gas-phase reaction Al(CH3)I2 → AlI2 + CH3; optB88-vdW//PBE0-D3(BJ) (remark: not checked against measurements); reaction enthalpy at 298 K 308.5 kJ mol⁻¹
gaseous MnOF, name: fluorooxomanganese; B2GP-PLYP-D3(BJ)//ωB97X-D3(BJ) (remark: not checked against measurements); VIE 10.83 eV; adiabatic ionization potential 10.69 eV; vertical electron affinity 2.41 eV; adiabatic electron affinity (EA_a) 2.51 eV; vertical photodetachment energy of the anion 2.72 eV
amorphous In-Zn-O with In:Zn = 1:1, O atom (neighbours Zn at 1.96 Å (which has 4 O), In at 2.07 Å (5 O), In at 2.12 Å (5 O); 2.57 Å from the defect) at interstitial H (charge -1; as H on metal; nearest metals Zn at 1.7 Å, In at 1.8 Å, Zn at 2.7 Å, Zn at 2.8 Å and Zn at 2.8 Å); r2SCAN ΔSCF (remark: not checked against measurements; a learned potential made the glass; usually not the lowest form at this charge; without the cell's charged background, about 0.2 eV higher per unit of positive charge); O 1s core-level binding energy shift relative to the O average in the defect-free film -0.20 eV
dicobalt hexacarbonyl tert-butylacetylene adsorbed on bare RuAl(110), coverage 1.00 per nm², reacted: split into Co2C10H9O4 (on Al and Ru), 2 × CO (on Ru) and H (on Ru), 1 C-H and 2 Co-C bonds opened; r2SCAN+rVV10 (remark: this method missed its lab check; other products may be lower); ΔE_ads, reactive, from the gas phase (exothermic < 0) -8.09 eV
the gas-phase reaction InMe2(nPr) → InMe2 + nPr; a collision-limit estimate on ωB97M(2)//PBE0-D3(BJ) (remark: not checked against measurements); maximum possible log10 k∞ at 200 °C, k∞ in s⁻¹ -8.6; maximum possible log10 k∞ at 300 °C, k∞ in s⁻¹ -3.6; maximum possible log10 k∞ at 400 °C, k∞ in s⁻¹ -0.2
(111) face of silicon with one hydrogen atom chemisorbed on each outermost atom, band of the umbrella of CH3 bonded to Si (3 modes per cell) at the reacting site after the step Si-H* + SiMe3(NMe2) → Si-SiMe3* + HNMe2, 1.2 nm² cell; DFT (PBEsol) (remark: not checked against measurements; the product may have lower forms); IR intensity per cell with the field normal to the surface 3.4 km/mol
the reaction SiBr3CH3* → SiBr3* + CH3* on Si-terminated tetragonal MoSi2(112); rev-vdW-DF2 (remark: this method missed its lab check); transition-state energy relative to the adsorbed reactant 1.54 eV; ETS relative to the gas-phase reactant 1.00 eV
fluorinated α-Al2O3(0001), with 15.3 bridging F per nm², recoil ejection of F from the surface, kick along the outward normal to the F atom, which has 2 F-Al bonds to the surface and is outermost, 1.37 nm² cell at 0 K; r2SCAN molecular dynamics (remark: not checked against measurements; from the kinematics of one elastic head-on hit from behind, so not a sputtering threshold); minimum incident He ion energy to reach the recoil threshold 16.0 eV; minimum incident Ne ion energy to reach the recoil threshold 9.23 eV; minimum incident Ar ion energy to reach the recoil threshold 10.6 eV; minimum incident Kr ion energy to reach the recoil threshold 15.3 eV; minimum incident Xe ion energy to reach the recoil threshold 20.9 eV; minimum incident electron energy to transfer the threshold recoil energy 74.5 keV
B3-type AlN with Sc at 33.3% cation-site occupancy, stress-free, one quasi-random Al32Sc16N48 cell; r2SCAN+rVV10 (remark: not checked against measurements); total energy difference with respect to the wurtzite phase 49.6 meV per formula unit
B adatom on Mo(110) precovered with 8.9 Cl atoms per nm², 1.12 nm² cell; rev-vdW-DF2 (remark: this method missed its lab check on clean surfaces; the surface itself rearranges; the layer rearranges into a higher form than its reference, and a lower one may exist; an adsorbed atom has sunk below the surface); formation energy relative to BH3(g) and H2(g) -0.44 eV; E_ads − E_ads(clean surface), positive if weaker 0.53 eV
Si3N4 in P63/m, β-Si3N4-type structure, in shear on (01-10) along [0001], other stresses relaxed; DFT (r2SCAN) (remark: this method missed its lab check); theoretical strength in shear τth (first local maximum of the Cauchy stress) 21.7 GPa; ideal-strength-to-shear-modulus ratio 0.197
gas-phase reaction NbCl3 → NbCl2 + Cl; CCSD(T)//PBE0-D3(BJ) (remark: not checked against measurements); BDE_298 408.9 kJ mol⁻¹